DFT results

amorphous Ga-Zn-O with Ga:Zn = 5:1, 13 O atoms (those within 4 Å of the defect) at interstitial H (charge -1; as H on metal; nearest metals Zn at 1.7 Å, Ga at 1.7 Å, Zn at 2.8 Å, Ga at 3.1 Å and Ga at 3.1 Å); r²SCAN (remark: not checked against measurements; a learned potential made the glass; usually not the lowest form at this charge; without the cell's charged background, about 0.2 eV higher per unit of positive charge); mean O 1s ΔBE (initial state, same atoms, defective minus defect-free) -0.21 eV
amorphous indium gallium zinc oxide with an atomic ratio of In:Ga:Zn = 3:1:1, 11 O atoms (those within 4 Å of the defect) at an O vacancy holding one H (charge +1; as H on metal; the missing O was bonded to 2 In and 2 Zn; nearest metals Zn at 1.5 Å, In at 2.2 Å, In at 2.3 Å, Zn at 2.3 Å and Zn at 3.4 Å); r²SCAN (remark: not checked against measurements; a learned potential made the glass; without the cell's charged background, about 0.2 eV higher per unit of positive charge); mean O 1s ΔBE (initial state, same atoms, defective minus defect-free) -0.17 eV
amorphous indium gallium zinc oxide with an atomic ratio of In:Ga:Zn = 3:2:1, 12 O atoms (those within 4 Å of the defect) at an O vacancy (charge +2; the missing O was bonded to 1 In and 2 Ga; nearest metals In at 2.2 Å, Ga at 2.4 Å, Ga at 3.2 Å, In at 3.7 Å and Ga at 3.8 Å); r²SCAN (remark: not checked against measurements; a learned potential made the glass; without the cell's charged background, about 0.2 eV higher per unit of positive charge); mean O 1s ΔBE (initial state, same atoms, defective minus defect-free) 0.15 eV
amorphous InGaZnO4 (cooled at 270 K/ps), 13 non-hydroxyl O atoms (those within 4 Å of the defect) at two interstitial H from a split H2 (charge 0; as one H on metal and a hydroxyl; the metals nearest to either H are Zn at 1.7 Å, In at 2.1 Å, Zn at 2.5 Å, Zn at 2.5 Å and In at 2.7 Å); r²SCAN (remark: not checked against measurements; a learned potential made the glass); mean O 1s ΔBE (initial state, same atoms, defective minus defect-free) 0.05 eV
amorphous indium gallium zinc oxide with an atomic ratio of In:Ga:Zn = 1:4:1, 16 O atoms (those within 4 Å of the defect) at an O vacancy holding one H (charge -1; as H on metal; the missing O was bonded to 3 Ga and 1 Zn; nearest metals Ga at 1.5 Å, Ga at 1.8 Å, Zn at 2.2 Å, Ga at 2.4 Å and Zn at 3.4 Å); r²SCAN (remark: not checked against measurements; a learned potential made the glass; it may ionize in a larger cell; metals trap two of the electrons, and in HSE06 such forms are almost never as stable as charge +1; without the cell's charged background, about 0.2 eV higher per unit of positive charge); mean O 1s ΔBE (initial state, same atoms, defective minus defect-free) -0.15 eV
amorphous Ga-Zn oxide (Ga:Zn = 1:5), 12 non-hydroxyl O atoms (those within 4 Å of the defect) at interstitial H (charge +1; as a hydroxyl; nearest metals Zn at 2.4 Å, Zn at 2.4 Å, Zn at 2.5 Å, Zn at 2.6 Å and Zn at 2.8 Å); r²SCAN (remark: not checked against measurements; a learned potential made the glass; includes a lasting rearrangement of the glass; without the cell's charged background, about 0.2 eV higher per unit of positive charge); mean O 1s ΔBE (initial state, same atoms, defective minus defect-free) -0.10 eV
amorphous Ga-Zn-O with Ga:Zn = 2:1, 12 O atoms (those within 4 Å of the defect) at an O vacancy (charge +2; the missing O was bonded to 3 Ga; nearest metals Ga at 1.7 Å, Ga at 1.9 Å, Ga at 2.5 Å, Ga at 3.3 Å and Zn at 3.3 Å); r²SCAN (remark: not checked against measurements; a learned potential made the glass; includes a lasting rearrangement of the glass; without the cell's charged background, about 0.2 eV higher per unit of positive charge); mean O 1s ΔBE (initial state, same atoms, defective minus defect-free) 0.30 eV
amorphous In-Zn oxide (In:Zn = 1:2), 11 non-hydroxyl O atoms (those within 4 Å of the defect) at interstitial H (charge +1; as a hydroxyl; nearest metals Zn at 2.3 Å, In at 2.5 Å, In at 2.6 Å, In at 2.8 Å and In at 2.9 Å); r²SCAN (remark: not checked against measurements; a learned potential made the glass; without the cell's charged background, about 0.2 eV higher per unit of positive charge); mean O 1s ΔBE (initial state, same atoms, defective minus defect-free) 0.06 eV
amorphous In-Ga-O with In:Ga = 2:1, 11 O atoms (those within 4 Å of the defect) at an O vacancy holding one H (charge +1; as H on metal; the missing O was bonded to 2 In and 1 Ga; nearest metals Ga at 1.9 Å, In at 2.1 Å, In at 2.4 Å, Ga at 3.0 Å and In at 3.1 Å); r²SCAN (remark: not checked against measurements; a learned potential made the glass; without the cell's charged background, about 0.2 eV higher per unit of positive charge); mean O 1s ΔBE (initial state, same atoms, defective minus defect-free) 0.22 eV
amorphous In-Ga oxide (In:Ga = 3:1), 13 O atoms (those within 4 Å of the defect) at an O vacancy holding one H (charge +1; as H on metal; the missing O was bonded to 4 In; nearest metals In at 2.2 Å, In at 2.4 Å, In at 2.6 Å, In at 2.7 Å and Ga at 2.9 Å); r²SCAN (remark: not checked against measurements; a learned potential made the glass; without the cell's charged background, about 0.2 eV higher per unit of positive charge); mean O 1s ΔBE (initial state, same atoms, defective minus defect-free) 0.07 eV
amorphous indium gallium zinc oxide with an atomic ratio of In:Ga:Zn = 2:1:3, 11 O atoms (those within 4 Å of the defect) at interstitial H (charge -1; as H on metal; nearest metals In at 1.9 Å, In at 2.5 Å, In at 2.5 Å, Zn at 2.5 Å and Ga at 2.7 Å); r²SCAN (remark: not checked against measurements; a learned potential made the glass; usually not the lowest form at this charge; without the cell's charged background, about 0.2 eV higher per unit of positive charge); mean O 1s ΔBE (initial state, same atoms, defective minus defect-free) -0.21 eV